Calculated properties

At the r2SCAN level, monoclinic ScTaO₄ in P2₁/c shows a hole hopping activation energy E_a of 0.44 eV.